{"compound": "hydroxylated monoclinic HfO2(-111), with 2.3 terminal OH and 2.3 bridging OH per nm²", "system": "surface O atom (bonded to 3 Hf, and to Mo of the adsorbate; 1.5 Å below the adsorbate-free surface's top heavy atom) beside the adsorbed product of the step O-MoO2Cl* + H2O → O-MoO2(OH)* + HCl (earlier: MoO2Cl2 binds at O-H and loses Cl as HCl), coverage 0.76 per nm²", "method": "r2SCAN ΔSCF on r2SCAN+rVV10 geometries", "remark": "its lab check passed, but had no case like this; the product may have lower forms", "core-level O 1s binding energy (from the vacuum level of the adsorbate-free surface, calibrated to one measured line) [eV]": 535.25, "core-level O 1s binding-energy shift (relative to the substrate's own line) [eV]": 0.05, "initial-state part of the O 1s shift (relative to the substrate's own line) [eV]": -0.03, "final-state (screening) part of the O 1s shift (relative to the substrate's own line) [eV]": 0.08}
{"compound": "bare Mo(110)", "system": "O atom (bonded to 3 Mo of the surface) of reacted N2O (split into N2 (on Mo) and O (on Mo)), coverage 0.89 per nm²", "method": "PBEsol ΔSCF on r2SCAN+rVV10 geometries", "remark": "other products may be lower", "core-level O 1s binding energy (from the Fermi level, calibrated to one measured line) [eV]": 530.49}
{"compound": "α-cristobalite SiO2(101) with 4.9 single silanols per nm²", "system": "O atom (in C5MoO5; bonded to C; accepting an H bond from O; one of 4 alike) of the adsorbed product of the step Mo(CO)6 → Mo(CO)5* + CO, coverage 0.61 per nm²", "method": "r2SCAN ΔSCF on r2SCAN+rVV10 geometries", "remark": "its lab check passed, but had no case like this; the product may have lower forms", "core-level O 1s binding energy (from the vacuum level of the adsorbate-free surface, calibrated to one measured line) [eV]": 538.74, "core-level O 1s binding-energy shift (relative to the substrate's own line) [eV]": 0.77, "initial-state part of the O 1s shift (relative to the substrate's own line) [eV]": 1.59, "final-state (screening) part of the O 1s shift (relative to the substrate's own line) [eV]": -0.82}
{"compound": "bare amorphous InGaZnO4", "system": "O atom (in C2H5O; bonded to C, and to 2 Zn of the surface) of reacted Si(OEt)4 (split into C6H15O3Si (on O and Zn) and C2H5O (on Zn)), coverage 0.86 per nm²", "method": "HSE06 ΔSCF on r2SCAN+rVV10 geometries", "remark": "its lab check passed, but had no case like this; one small patch, and a learned potential made the glass; other products may be lower", "core-level O 1s binding energy (from the vacuum level of the adsorbate-free surface, calibrated to one measured line) [eV]": 536.96, "core-level O 1s binding-energy shift (relative to the substrate's own line) [eV]": 0.91}
{"compound": "amorphous Al2O3 with 7.2 OH per nm²", "system": "surface O atom (bonded to 3 Al; 3.0 Å below the adsorbate-free surface's top heavy atom) beside reacted HI (split into I (with no bond to the surface) and H (on O)), coverage 0.90 per nm²", "method": "r2SCAN ΔSCF on r2SCAN+rVV10 geometries", "remark": "its lab check passed, but had no case like this; one small patch, and a learned potential made the glass; the surface is metastable, as it has a lower form; other products may be lower", "core-level O 1s binding energy (from the vacuum level of the adsorbate-free surface, calibrated to one measured line) [eV]": 535.68, "core-level O 1s binding-energy shift (relative to the substrate's own line) [eV]": -0.35, "initial-state part of the O 1s shift (relative to the substrate's own line) [eV]": -0.55, "final-state (screening) part of the O 1s shift (relative to the substrate's own line) [eV]": 0.20}
{"compound": "bare MgO(100)", "system": "O atom (in C2H3O2; bonded to C, and to Mg of the surface; accepting an H bond from O; one of 2 alike) of reacted acetic acid (split into C2H3O2 (on Mg) and H (on O)), coverage 0.71 per nm²", "method": "PBEsol ΔSCF on r2SCAN+rVV10 geometries", "remark": "other products may be lower", "core-level O 1s binding energy (from the vacuum level of the adsorbate-free surface, calibrated to one measured line) [eV]": 536.14, "core-level O 1s binding-energy shift (relative to the substrate's own line) [eV]": 2.10}
{"compound": "AlN(0001), with OH on three in four of the top Al atoms and H2O on the rest", "system": "surface O atom (bonded to H and Al; accepting an H bond from O, donating an H bond to Cl; 0.1 Å below the adsorbate-free surface's top heavy atom) beside reacted HfCl4 (split into Cl3Hf (on O) and Cl (with no bond to the surface)), coverage 1.00 per nm²", "method": "PBEsol ΔSCF on r2SCAN+rVV10 geometries", "remark": "its lab check passed, but had no case like this; the slab has an unscreened polarization field; the surface is metastable, as it has a lower form; the slab's own field lowers the top's lines by roughly 0.55 eV against the substrate's; other products may be lower", "core-level O 1s binding energy (from the vacuum level of the adsorbate-free surface, calibrated to one measured line) [eV]": 535.88}
{"compound": "Si(100)-p(2×2) (clean, buckled dimers)", "system": "O atom (in CHO2; bonded to C, and to Si of the surface) of reacted HCOOH (split into CHO2 (on Si) and H (on Si)), surface coverage 0.85 nm⁻²", "method": "HSE06 ΔSCF on r2SCAN+rVV10 geometries", "remark": "other products may be lower", "core-level O 1s binding energy (from the vacuum level of the adsorbate-free surface, calibrated to one measured line) [eV]": 537.65}
{"compound": "amorphous HfO2 layer between (001)-oriented TiN electrodes with an additional 5.2 oxygen atoms per square nanometre", "system": "O atom (bonded to 1 B at 1.38 Å and 2 Hf at 2.15 to 2.26 Å; bonded to the added B; 3.5 Å into the amorphous HfO2 from the electrode's outer plane) at interstitial B (2.4 Å into the amorphous HfO2 from the electrode's outer plane) in a stack", "method": "r2SCAN ΔSCF", "remark": "atoms' shifts narrowly missed their lab check; one small model of the interface; the stack has a lower, rebuilt form; includes a wider rearrangement of the stack; the oxide's binding energies are probably too high", "core-level O 1s binding energy (from the Fermi level, calibrated to one measured line) [eV]": 531.46}
{"compound": "TiN(100) (clean surface)", "system": "O atom (bonded to Ti of the surface) of the adsorbed product of the step RuO4 → RuO3* + O*, surface coverage 0.86 nm⁻²", "method": "PBEsol ΔSCF on r2SCAN+rVV10 geometries", "remark": "its lab check passed, but had no case like this; may be in another magnetic state; the product may have lower forms", "core-level O 1s binding energy (from the Fermi level, calibrated to one measured line) [eV]": 528.91}
{"compound": "bixbyite Y2O3 exposing an adsorbate-free (111) plane", "system": "surface O atom (bonded to 4 Y; 1.6 Å below the surface's top heavy atom; one of 12 alike)", "method": "r2SCAN ΔSCF on r2SCAN+rVV10 geometries", "remark": "its lab check passed, but had no case like this", "core-level O 1s binding energy (from the vacuum level, calibrated to one measured line) [eV]": 533.54, "core-level O 1s binding-energy shift (relative to the substrate's own line) [eV]": -0.27, "initial-state part of the O 1s shift (relative to the substrate's own line) [eV]": -0.34, "final-state (screening) part of the O 1s shift (relative to the substrate's own line) [eV]": 0.07}
{"compound": "bare monoclinic ZrO2(-111)", "system": "surface O atom (bonded to 3 Zr, and to Hf of the adsorbate; 0.5 Å below the adsorbate-free surface's top heavy atom; one of 2 alike) beside the adsorbed product of the step Hf(NMe2)4 → Hf(NMe2)3* + NMe2*, coverage 0.75 per nm²", "method": "HSE06 ΔSCF on r2SCAN+rVV10 geometries", "remark": "its lab check passed, but had no case like this; the product may have lower forms", "core-level O 1s binding energy (from the vacuum level of the adsorbate-free surface, calibrated to one measured line) [eV]": 535.18, "core-level O 1s binding-energy shift (relative to the substrate's own line) [eV]": 0.00}
{"compound": "pristine CoSi2(111) terminated by a complete Si–Co–Si triple layer", "system": "O atom (in C4CoO4; bonded to C; O-C 1.15 Å; one of 6 alike) of reacted Co2(CO)8 (split into 2 × C4CoO4 (on Co and Si)), surface coverage 0.91 nm⁻²", "method": "PBEsol ΔSCF on r2SCAN+rVV10 geometries", "remark": "its lab check passed, but had no case like this; other products may be lower", "core-level O 1s binding energy (from the Fermi level, calibrated to one measured line) [eV]": 532.67}
{"compound": "(0001) face of wurtzite-structure ZnO after hydroxylation, carrying 5.6 OH bridges per nm²", "system": "surface O atom (bonded to Zn, and to Sn of the adsorbate; accepting an H bond from O; 0.5 Å above the adsorbate-free surface's top heavy atom) beside the adsorbed product of the step O-H* + Sn(NMe2)4 → O-Sn(NMe2)3* + HNMe2, surface coverage 0.92 nm⁻²", "method": "PBEsol ΔSCF on r2SCAN+rVV10 geometries", "remark": "its lab check passed, but had no case like this; the slab has an unscreened polarization field; the slab's own field lowers the top's lines by roughly 0.2 eV against the substrate's; the product may have lower forms", "core-level O 1s binding energy (from the vacuum level of the adsorbate-free surface, calibrated to one measured line) [eV]": 532.43, "core-level O 1s binding-energy shift (relative to the substrate's own line) [eV]": -1.09}
{"compound": "monoclinic HfO2(010) between W(110) electrodes", "system": "O atom (bonded to 2 W at 2.08 to 2.29 Å and 2 Hf at 2.08 to 2.32 Å; 1.7 Å into the monoclinic HfO2(010) from the electrode's outer plane) in a stack", "method": "PBEsol ΔSCF on r2SCAN geometries", "remark": "atoms' shifts narrowly missed their lab check; one small model of the interface; the oxide's binding energies are probably too high", "core-level O 1s binding energy (from the Fermi level, calibrated to one measured line) [eV]": 530.84}
{"compound": "clean (0001) surface of cobalt", "system": "O atom (bonded to 3 Co of the surface) of reacted N2O (split into N2 (on Co) and O (on Co)), surface coverage 1.19 nm⁻²", "method": "PBEsol ΔSCF on r2SCAN+rVV10 geometries", "remark": "other products may be lower", "core-level O 1s binding energy (from the Fermi level, calibrated to one measured line) [eV]": 529.73}